First-principles data

## reaction Ru(dmbd)(CO)3* → Ru(CO)3* + dmbd* on Ru(10-15) precovered with 11.8 H per nm², 1.69 nm² cell, dmbd: 2,3-dimethylbutadiene
rev-vdW-DF2 results
remark: DFT didn't follow the whole path
length of the breaking Ru-C bond in the transition state: 2.18 angstrom
ν‡ (magnitude of the imaginary frequency, fixed slab): 49 cm-1
net QTAIM charge on the adsorbate in the transition state: -1.29 e
zero-point vibrational energy correction to the forward reaction barrier: -0.03 eV